{"compound": "BiSb3Te6", "space_group": "R3m", "method": "HSE06+D3", "E_form [eV per atom]": -0.16}
{"compound": "calcium platinum germanide Ca3Pt2Ge3", "space_group": "Cmcm", "method": "DFT-r2SCAN", "mass density [g/cm^3]": 7.18, "decomposition energy ΔEd (compound minus competing phases) [meV per atom]": 12, "crystal binding energy relative to isolated atoms [eV per atom]": 4.57, "D(EF) [per eV per atom]": 0.46}